Computed values

r2SCAN+rVV10 predicts that Rb<sub>4</sub>K<sub>2</sub>BiAs (space group P-6m2, no. 187) has an in-plane electron effective mass m*<sub>ab</sub> of 0.15 m0 and an electron effective mass along [001] of 0.11 m0.